DFT results

With r²SCAN+rVV10, we obtain for a slab model of the tetragonal HfO2 (101) surface (P42/nmc, free-standing, 5 cation layers) (indexed on a 3.6 × 3.6 × 5.2 Å cell, with 1 × (O replaced by 2 Cl) on each face per 45 Å² cell) (remark: not checked against measurements) an average bond length of 4-fold coordinated surface O of 2.16 Å and an average q_Bader of surface O bound to 4 cations of -1.31 e. With r²SCAN+rVV10, we obtain for a free-standing (111) film of 5 cation layers cut from monoclinic (P21/c) ZrO2 (with 1 NH3 taken up on each face per 49 Å² cell) (remark: not checked against measurements) an average bond length of 4-fold coordinated surface O of 2.22 Å and an average q_Bader of surface O bound to 4 cations of -1.35 e. With r²SCAN+rVV10, we obtain for a free-standing (111) film of 5 cation layers cut from polar orthorhombic (Pca21) Hf0.5Zr0.5O2 (polar axis c, Hf and Zr in alternate planes, with 1 × (F⁻ added on the positive face and H⁺ added on the negative face) per 45 Å² cell) (remark: not checked against measurements) a mean cation–O bond length for 4-coordinate O on the positively polarized surface of 2.18 Å and a mean Bader partial charge on oxygen atoms bridging 4 cations at the face toward which the polarization points of -1.35 e. With r²SCAN+rVV10, we obtain for a free-standing (01-11) film of 6 cation layers cut from hexagonal (P-3m1) La2O3 (indexed on a 3.9 × 3.9 × 6.1 Å cell, 2×1 cell, with 1 × (O replaced by 2 F) on each face per 55 Å² cell) (remark: not checked against measurements) an average bond length of 4-fold coordinated surface O of 2.44 Å and an average q_Bader of surface O bound to 4 cations of -1.37 e.